| Crystal | Case | Theory | Remark | Result |
|---|---|---|---|---|
| amorphous oxide with a metal composition of In:Ga:Zn = 3:1:2 | O atom (bonded to 1 In, 1 Ga and 1 Zn; 2.73 Å from the defect) at an O vacancy (charge 0; the missing O was bonded to 3 In and 1 Ga; nearest metals In at 1.9 Å, In at 2.1 Å, In at 2.3 Å, Ga at 2.9 Å and Zn at 3.3 Å) | LAK on r²SCAN geometries | such values missed their lab check; a learned potential made the glass | ¹⁷O NMR quadrupolar coupling parameter C_Q 3.96 MHz |
| amorphous In-Zn oxide (In:Zn = 1:1) | O atom (neighbours Zn at 1.94 Å (which has 4 O), Zn at 2.08 Å (4 O), Zn at 2.09 Å (4 O), In at 2.18 Å (5 O); 2.6 Å from the defect) at interstitial H (charge -1; as H on metal; nearest metals Zn at 1.7 Å, Zn at 1.8 Å, Zn at 2.8 Å, Zn at 3.1 Å and In at 3.5 Å) | LAK on r²SCAN geometries | such values missed their lab check; a learned potential made the glass; usually not the lowest form at this charge | ¹⁷O NMR quadrupolar coupling parameter C_Q 2.82 MHz; quadrupole asymmetry parameter η 0.89 |
| non-crystalline Ga-Zn oxide of metal composition Ga:Zn = 2:1 | O atom (bonded to 2 Ga and 1 Zn; 3.24 Å from the defect) at an O vacancy with one H 3.6 Å away (charge -1; as H on metal; the missing O was bonded to 2 Ga and 1 Zn; the metals nearest to the vacant site are Ga at 1.5 Å, Ga at 1.6 Å, Zn at 2.1 Å, Ga at 3.2 Å and Ga at 3.2 Å) | DFT-r2SCAN | such values missed their lab check; a learned potential made the glass; metals trap two of the electrons; includes a lasting rearrangement of the glass | ¹⁷O NMR quadrupolar coupling parameter C_Q 5.34 MHz; quadrupole asymmetry parameter η 0.17 |
| non-crystalline In-Ga oxide of metal composition In:Ga = 1:5 | O atom (bonded to 3 Ga; 3.26 Å from the defect) at interstitial H (charge -1; as H on metal; nearest metals Ga at 1.5 Å, In at 2.3 Å, Ga at 2.3 Å, Ga at 3.5 Å and Ga at 3.5 Å) | DFT-r2SCAN | such values missed their lab check; a learned potential made the glass; usually not the lowest form at this charge; includes a lasting rearrangement of the glass | ¹⁷O NMR quadrupolar coupling parameter C_Q 5.79 MHz; quadrupole asymmetry parameter η 0.20 |
| amorphous oxide with a metal composition of In:Ga:Zn = 1:3:2 | O atom (bonded to 1 In and 2 Ga at 1.83 to 2.14 Å), melt-quench model no. 8, without defects | DFT-r2SCAN | such values missed their lab check; a learned potential made the glass | ¹⁷O NMR quadrupolar coupling parameter C_Q 5.44 MHz; quadrupole asymmetry parameter η 0.42 |
| non-crystalline In-Zn oxide of metal composition In:Zn = 2:1 | O atom (bonded to 4 In; 2.75 Å from the defect) at an O vacancy holding one H (charge -1; as H on metal; the missing O was bonded to 4 In; nearest metals In at 1.7 Å, In at 2.4 Å, In at 2.5 Å, In at 2.5 Å and Zn at 2.8 Å) | LAK on r²SCAN geometries | such values missed their lab check; a learned potential made the glass; it may ionize in a larger cell; metals trap two of the electrons, and in HSE06 such forms are almost never as stable as charge +1; includes a lasting rearrangement of the glass | ¹⁷O NMR quadrupolar coupling parameter C_Q 2.52 MHz |
| amorphous In-Ga oxide (In:Ga = 2:1) | O atom (bonded to 1 In and 2 Ga; 3.48 Å from the defect) at an O vacancy holding one H (charge -1; as H on metal; the missing O was bonded to 2 In and 1 Ga; nearest metals Ga at 1.6 Å, In at 1.9 Å, In at 2.4 Å, In at 3.1 Å and Ga at 3.1 Å) | LAK on r²SCAN geometries | such values missed their lab check; a learned potential made the glass; metals trap two of the electrons, and in HSE06 such forms are almost never as stable as charge +1 | ¹⁷O NMR quadrupolar coupling parameter C_Q 4.93 MHz |
| non-crystalline In-Ga oxide of metal composition In:Ga = 1:2 | O atom (bonded to 2 In and 2 Ga at 1.95 to 2.39 Å), melt-quench model no. 3, without defects | HSE06 on r²SCAN geometries | such values missed their lab check; a learned potential made the glass | ¹⁷O NMR quadrupolar coupling parameter C_Q -2.54 MHz |
| amorphous oxide with a metal composition of In:Ga:Zn = 1:4:1 | O atom (bonded to 1 In and 2 Ga at 1.84 to 2.13 Å), melt-quench model no. 6, without defects | HSE06 on r²SCAN geometries | such values missed their lab check; a learned potential made the glass | ¹⁷O NMR quadrupolar coupling parameter C_Q 5.85 MHz |
| amorphous oxide with a metal composition of In:Ga:Zn = 3:1:1 | O atom (bonded to 1 In, 1 Ga and 1 Zn; to 2 In, 1 Ga and 1 Zn without the defect; 2.61 Å from the defect) at an O vacancy holding one H (charge -1; as H on metal; the missing O was bonded to 2 In and 2 Zn; nearest metals Zn at 1.7 Å, Zn at 1.9 Å, In at 2.4 Å, Zn at 2.5 Å and Ga at 3.2 Å) | DFT-r2SCAN | such values missed their lab check; a learned potential made the glass; it may ionize in a larger cell; metals trap two of the electrons, and in HSE06 such forms are almost never as stable as charge +1; includes a lasting rearrangement of the glass | ¹⁷O NMR quadrupolar coupling parameter C_Q 5.35 MHz; quadrupole asymmetry parameter η 0.54 |
| amorphous Ga-Zn oxide (Ga:Zn = 1:1) | O atom (bonded to 3 Ga; 2.88 Å from the defect) at an O vacancy holding two H (charge +2; as one H on metal and a hydroxyl; the missing O was bonded to 2 Ga and 1 Zn; nearest metals Ga at 1.8 Å, Zn at 2.2 Å, Ga at 2.9 Å, Zn at 3.1 Å and Ga at 3.2 Å) | LAK on r²SCAN geometries | such values missed their lab check; a learned potential made the glass | ¹⁷O NMR quadrupolar coupling parameter C_Q 5.19 MHz |
| amorphous In2O3 | O atom (bonded to 4 In; 3.52 Å from the defect) at interstitial H (charge -1; as a hydroxyl; nearest metals In at 2.5 Å, In at 2.6 Å, In at 2.8 Å, In at 2.9 Å and In at 3.0 Å) | HSE06 on r²SCAN geometries | such values missed their lab check; a learned potential made the glass; it may ionize in a larger cell; metals trap two of the electrons, and in HSE06 such forms are almost never as stable as charge +1; includes a lasting rearrangement of the glass | ¹⁷O NMR quadrupolar coupling parameter C_Q -2.54 MHz |